Calculated properties

Within ωB97M-V/SMD//B3LYP-D4, the reaction of H<sub>3</sub>PO<sub>4</sub> with Si(OH)<sub>2</sub>F–OSi(OH)<sub>3</sub> (model compound for SiO<sub>2</sub>) that cleaves the Si–O linkage in aqueous solution (3 extra explicit H2O, [etchant] = 1 M, associative pathway) (remark: this method missed its lab check) is found to have an electronic energy of the post-reactive complex measured from the reactants at infinite separation of -41.8 kJ mol⁻¹.
Within ωB97M-V/SMD//B3LYP-D4, aqueous Ge-O scission with HF<sub>2</sub>⁻ as the etching species (Ge(OH)<sub>3</sub>-OGe(OH)<sub>3</sub> cluster for GeO<sub>2</sub>) (4 extra explicit H2O, [etchant] = 1 M, associative pathway) (remark: this method missed its lab check) is found to have an electronic energy of the post-reactive complex measured from the reactants at infinite separation of -108.7 kJ mol⁻¹.
Within ωB97M-V/SMD//B3LYP-D4, the aqueous reaction of HF<sub>2</sub>⁻ with [Ga(OH)<sub>3</sub>-OSi(OH)<sub>3</sub>]⁻ (a cluster representing a silicate of Ga) that breaks the Ga–O bond (plus 3 explicit H2O, etchant conc. 1 M, route beginning with attachment of the incoming group to the metal) (remark: this method missed its lab check; continuum solvation is poor at so high a charge; includes the metal's uptake of water; the metal may hold too few waters; forms with a further bridge, which can be much lower, were left out) is found to have an electronic energy of the post-reactive complex measured from the reactants at infinite separation of -82.8 kJ mol⁻¹.
Within ωB97M-V/SMD//B3LYP-D4, the HF<sub>2</sub>⁻-induced splitting of the Ge–O bond in a water-solvated germanium silicate cluster (GeF<sub>3</sub>-OSi(OH)<sub>3</sub>) (3 extra explicit H2O, [etchant] = 1 M, associative pathway) (remark: this method missed its lab check) is found to have an electronic energy of the post-reactive complex measured from the reactants at infinite separation of -184.7 kJ mol⁻¹.
Within ωB97M-V/SMD//B3LYP-D4, the aqueous cleavage of the Si-Si bond of SiH(OH)2-SiH3 (a cluster model of silicon) by NH2O⁻ (3 further explicit waters, etchant at 1 mol/L, associative path) (remark: this method missed its lab check) is found to have an electronic energy of the post-reactive complex measured from the reactants at infinite separation of -181.2 kJ mol⁻¹.
Within ωB97M-V/SMD//B3LYP-D4, the aqueous cleavage of the Ge-Ge bond of Ge(OGeH3)3-GeH3 (a cluster model of germanium under its native oxide) by HF (3 extra explicit H2O, [etchant] = 1 M, associative pathway) (remark: this method missed its lab check) is found to have an electronic energy of the post-reactive complex measured from the reactants at infinite separation of -45.5 kJ mol⁻¹.
the aqueous cleavage of the Si-H bond of Si-H on the dimer of a nine-atom cage cut from Si(100) and capped with H (a cluster model of silicon) by HF with H3O⁺ (microsolvated by 3 additional H2O, c(preassociated etchant) = 1 mol/L, direct path without an adduct) was studied in ωB97M-V/SMD//B3LYP-D4 (remark: this method missed its lab check; a structure keeps a stray imaginary mode), where its electronic energy of the post-reactive complex measured from the reactants at infinite separation equals -65.9 kJ mol⁻¹.
aqueous OH⁻ cleaving the Si-Si bond of Si(NH<sub>2</sub>)<sub>3</sub>-SiH<sub>3</sub> (silicon-rich nitride, cluster model) (3 extra explicit H2O, [etchant] = 1 M, associative pathway) was studied in ωB97M-V/SMD//B3LYP-D4 (remark: this method missed its lab check), where its electronic energy of the post-reactive complex measured from the reactants at infinite separation equals -166.2 kJ mol⁻¹.
the rupture of the Si–Si bond in SiF<sub>3</sub>-SiH<sub>3</sub> (a cluster representing silicon) by hydrolysis in aqueous medium with NH<sub>3</sub> as promoter (3 extra explicit H2O, [etchant] = 1 M, associative pathway) was studied in ωB97M-V/SMD//B3LYP-D4 (remark: this method missed its lab check), where its electronic energy of the post-reactive complex measured from the reactants at infinite separation equals -213.7 kJ mol⁻¹.
Within ωB97M-V/SMD//B3LYP-D4, Si-Si bond cleavage in SiH<sub>2</sub>(SiH<sub>3</sub>)-SiH<sub>3</sub> (a cluster model of silicon) by F⁻ in aqueous solution (6 extra explicit H2O, [etchant] = 1 M, associative pathway) (remark: this method missed its lab check) is found to have an electronic energy of the post-reactive complex measured from the reactants at infinite separation of -83.7 kJ mol⁻¹.
Within ωB97M-V/SMD//B3LYP-D4, the In-O bond-breaking reaction in wet etching of In silicate by aqueous HCl (cluster model In(OH)<sub>2</sub>(H<sub>2</sub>O)-OSi(OH)<sub>3</sub>) (3 additional explicit water molecules, 1 M preassociated etchant, incoming ligand binds to the metal first) (remark: this method missed its lab check; includes the metal's uptake of water; the metal may hold too few waters; forms with a further bridge, which can be much lower, were left out) is found to have an electronic energy of the post-reactive complex measured from the reactants at infinite separation of -144.5 kJ mol⁻¹.
the aqueous cleavage of the Sc-O bond of Sc(OH)2(H2O)-OSi(OH)3 (a cluster model of a silicate of Sc) by HF with H3O⁺ (3 further explicit waters, etchant at 1 mol/L, its parts already together, a path on which the metal first binds the new group) was studied in ωB97M-V/SMD//B3LYP-D4 (remark: this method missed its lab check; includes the metal's uptake of water; the metal may hold too few waters; forms with a further bridge, which can be much lower, were left out), where its electronic energy of the post-reactive complex measured from the reactants at infinite separation equals -216.2 kJ mol⁻¹.
cleavage of the Si–O bond of a Si(OH)<sub>2</sub>-O unit in the ring cluster Si(OH)<sub>2</sub>O(SiH<sub>2</sub>O)<sub>3</sub> (modelling SiO<sub>2</sub>) by H<sub>2</sub>PO<sub>4</sub>⁻ in aqueous solution (3 extra explicit H2O, [etchant] = 1 M, associative pathway) was studied in ωB97M-V/SMD//B3LYP-D4 (remark: this method missed its lab check), where its electronic energy of the post-reactive complex measured from the reactants at infinite separation equals -60.6 kJ mol⁻¹.
the aqueous cleavage of the Si-N bond of SiF3-NHSiF3 (a cluster model of silicon nitride) by HF with H3O⁺ (3 further explicit waters, etchant at 1 mol/L, its parts already together, associative path) was studied in ωB97M-V/SMD//B3LYP-D4 (remark: this method missed its lab check; a structure keeps a stray imaginary mode), where its electronic energy of the post-reactive complex measured from the reactants at infinite separation equals -120.9 kJ mol⁻¹.
Within ωB97M-V/SMD//B3LYP-D4, the aqueous cleavage of the Ge-O bond of Ge(OH)3-OSiH3 (a cluster model of SiGe's oxide) by OH⁻ (6 further explicit waters, etchant at 1 mol/L, associative path) (remark: this method missed its lab check) is found to have an electronic energy of the post-reactive complex measured from the reactants at infinite separation of -97.5 kJ mol⁻¹.
Within ωB97M-V/SMD//B3LYP-D4, aqueous Ti-O scission with HF<sub>2</sub>⁻ as the etching species (Ti(OH)<sub>3</sub>-OTi(OH)<sub>3</sub> cluster for TiO<sub>2</sub>) (plus 2 explicit H2O, etchant conc. 1 M, route beginning with attachment of the incoming group to the metal) (remark: this method missed its lab check; includes the metal's uptake of water; the metal may hold too few waters; forms with a further bridge, which can be much lower, were left out) is found to have an electronic energy of the post-reactive complex measured from the reactants at infinite separation of -111.8 kJ mol⁻¹.